Computed values

With PBEsol on HSE06 geometries, we obtain for aluminum-site cadmium in corundum (aluminum(III) oxide) (charge +1, spin 1, about C3 symmetry, nucleus: Al with 6 O at 1.84 to 2.01 Å, 2.01 Å from the atom with the most spin) a ²⁷Al CQ of 4.43 MHz and a spin-up minus spin-down electron count in the atom's Voronoi cell of -0.004 electrons. Calculations on aluminum-site lithium neighboring the hydrogen interstitial in aluminium nitride (charge 0, spin 1/2, about Cs symmetry, nucleus: Al with 4 N at 1.87 to 1.93 Å and 1 Li at 2.62 Å, 1.93 Å from the atom with the most spin) with DD-PBE0 on HSE06 geometries yield a ²⁷Al CQ of 7.70 MHz and a spin-up minus spin-down electron count in the atom's Voronoi cell of 0.001 electrons.